Calculated properties

amorphous Al2O3 slab terminated by 7.2 F per nm², reaction [C6H7N]* + HfCl4 → [C6H7N]·HfCl4 at a full inhibitor layer of aniline (bound by aniline → aniline*; 0.9 per nm²), simulation cell cross-section 1.11 nm² | r2SCAN+rVV10 (remark: not checked against measurements; one patch of a glass that a learned potential made; the slab has a lower form) | reaction energy to the fully separated products, referenced to the separated reactants: 1.12 eV